DFT results

tetragonal WBaO4; r²SCAN; ρ_calc 6.33 g/cm3; energy relative to competing phases -91 meV per atom; cohesive energy Ec 6.44 eV per atom [experiment: density = 6.4 g/cm³ (tetragonal)]
monoclinic Lu2O3; r²SCAN; ρ_calc 10.28 g/cm3; energy relative to competing phases 43 meV per atom; cohesive energy Ec 7.25 eV per atom [experiment: Lu2O3 (bcc, Ia-3): density = 9.42 g/cm³]
ScNbNi2Sn2 (R3m); r2SCAN+rVV10; ρ_calc 7.55 g/cm3; energy relative to competing phases -105 meV per atom; cohesive energy Ec 5.22 eV per atom
BiNaTe2 (R-3m); r2SCAN+rVV10; ρ_calc 6.27 g/cm3; energy relative to competing phases -62 meV per atom; cohesive energy Ec 2.82 eV per atom
Ca3In4Sn (I4/mcm); r2SCAN+rVV10; ρ_calc 5.25 g/cm3; cohesive energy Ec 3.05 eV per atom; density of states at the Fermi level 0.555 per eV per atom
Mn3LiI8 (R-3m); r2SCAN+rVV10; ρ_calc 5.03 g/cm3; energy relative to competing phases 14 meV per atom; cohesive energy Ec 2.77 eV per atom; density of states at the Fermi level 0.66 per eV per atom
MnTa2 (I4/mmm); OFR2; ρ_calc 15.12 g/cm3; density of states at the Fermi level 0.37 per eV per atom
MoBa3O6 (R-3); r²SCAN; ρ_calc 5.45 g/cm3; energy relative to competing phases 60 meV per atom; cohesive energy Ec 5.63 eV per atom
Sc8Se3S4 (C2/m); r²SCAN; ρ_calc 4.07 g/cm3; energy relative to competing phases 71 meV per atom; cohesive energy Ec 5.27 eV per atom; density of states at the Fermi level 0.45 per eV per atom
RuCa3NaO6 (R-3c); r²SCAN; ρ_calc 4.15 g/cm3; energy relative to competing phases -27 meV per atom; cohesive energy Ec 5.25 eV per atom
α-SnS; r2SCAN+rVV10; ρ_calc 5.08 g/cm3; energy relative to competing phases -91 meV per atom; cohesive energy Ec 3.77 eV per atom [experiment: density = 5.16 g/cm³ (herzenbergite, measured specific gravity), cohesive energy = 682 kJ/mol (heats of formation)]
CoCaSrN2 (C2/m); r²SCAN; ρ_calc 4.17 g/cm3; energy relative to competing phases 42 meV per atom; cohesive energy Ec 4.35 eV per atom
SrSm2O4 (Fd-3m); r²SCAN; ρ_calc 5.98 g/cm3; energy relative to competing phases 37 meV per atom
β-GaSe (P63/mmc); r2SCAN+rVV10; ρ_calc 5.01 g/cm3; energy relative to competing phases -91 meV per atom; cohesive energy Ec 3.53 eV per atom [experiment: density = 5.03 g/cm³ (hexagonal)]
Mg2Cd2Te3Se (Cm); r2SCAN+rVV10; ρ_calc 4.76 g/cm3; energy relative to competing phases 34 meV per atom; cohesive energy Ec 2.91 eV per atom
BaCuSi (P63/mmc); rev-vdW-DF2; ρ_calc 5.09 g/cm3; energy relative to competing phases 43 meV per atom; density of states at the Fermi level 0.74 per eV per atom
CaAl2P2O8F2 (C2); r2SCAN+U; ρ_calc 3.25 g/cm3; energy relative to competing phases 13 meV per atom
IrCu2Ga7 (P4/mnc); r²SCAN; ρ_calc 8.72 g/cm3; energy relative to competing phases 21 meV per atom; cohesive energy Ec 3.68 eV per atom; density of states at the Fermi level 0.22 per eV per atom
V6AuGa (Pm-3); r²SCAN; ρ_calc 8.36 g/cm3; energy relative to competing phases 16 meV per atom; cohesive energy Ec 4.47 eV per atom; density of states at the Fermi level 1.13 per eV per atom
hR24-WB3; r²SCAN; ρ_calc 9.82 g/cm3; energy relative to competing phases -23 meV per atom; cohesive energy Ec 6.95 eV per atom; density of states at the Fermi level 0.09 per eV per atom
Ga9Cu2Y3 (Immm); r²SCAN; ρ_calc 6.80 g/cm3; energy relative to competing phases 17 meV per atom; cohesive energy Ec 3.80 eV per atom; density of states at the Fermi level 0.38 per eV per atom
SrCaCrP2O8 (P-1); r2SCAN+U; ρ_calc 3.73 g/cm3; energy relative to competing phases 34 meV per atom
Cd3Zr2 (I4/mmm); r²SCAN; ρ_calc 8.07 g/cm3; energy relative to competing phases 2 meV per atom; cohesive energy Ec 3.06 eV per atom; density of states at the Fermi level 0.53 per eV per atom
Ta6Sr4O19 (I23); r2SCAN+rVV10; ρ_calc 6.97 g/cm3; energy relative to competing phases 89 meV per atom; cohesive energy Ec 7.09 eV per atom
Rh7Ho4Ge6 (Im-3m); r²SCAN; ρ_calc 10.48 g/cm3; energy relative to competing phases -51 meV per atom; density of states at the Fermi level 0.50 per eV per atom
PtHoGe (Pnma); r²SCAN; ρ_calc 12.57 g/cm3; energy relative to competing phases 6 meV per atom; density of states at the Fermi level 0.38 per eV per atom
Ta2Ni2Mg2O9 (P-3c1); r2SCAN+U; ρ_calc 6.97 g/cm3; energy relative to competing phases 20 meV per atom
LiKSe (P4/nmm); r²SCAN; ρ_calc 2.84 g/cm3; energy relative to competing phases -48 meV per atom; cohesive energy Ec 3.06 eV per atom
Zr6PdZn (I4/mmm); r²SCAN; ρ_calc 7.14 g/cm3; energy relative to competing phases 31 meV per atom; cohesive energy Ec 5.20 eV per atom; density of states at the Fermi level 0.59 per eV per atom
In2Pd8Sb (P4/mmm); r²SCAN; ρ_calc 10.78 g/cm3; energy relative to competing phases 4 meV per atom; cohesive energy Ec 4.14 eV per atom; density of states at the Fermi level 0.24 per eV per atom
Ca3Ni4As4 (Immm); r²SCAN; ρ_calc 5.95 g/cm3; energy relative to competing phases 63 meV per atom; cohesive energy Ec 4.07 eV per atom; density of states at the Fermi level 0.54 per eV per atom
Al2Ru3Sc (P-3m1); r²SCAN; ρ_calc 7.81 g/cm3; energy relative to competing phases 8 meV per atom; cohesive energy Ec 5.67 eV per atom; density of states at the Fermi level 0.77 per eV per atom